First-principles data

Q: What does r²SCAN give for rhombohedral Tl₆Si₂O₇ [R3̄]?
A: The mass density is 6.71 g/cm³, the decomposition energy (negative if stable) is 55 meV/atom and the cohesive energy per atom is 4.44 eV atom⁻¹.

Task: estimate the r2SCAN+U result for monoclinic Li₇Mn₂O₆F₃ [C2/m].
Answer: mass density 3.53 g/cm³ and decomposition energy (negative if stable) 1 meV/atom

In experiments on Cs2UCl6 (P-3m1), the density is 4.04 g/cm³ (x-rays).
Q: What does r2SCAN+rVV10 give for trigonal Cs₂UCl₆ [P3̄m1]?
A: The mass density is 4.16 g/cm³, the decomposition energy (negative if stable) is -88 meV/atom and the cohesive energy per atom is 4.09 eV atom⁻¹.

Task: estimate the r²SCAN result for tetragonal Ac₂Hg₃Ga₅ [P4̄m2].
Answer: mass density 10.04 g/cm³, cohesive energy per atom 2.77 eV atom⁻¹ and density of states at the Fermi energy 0.299 per eV per atom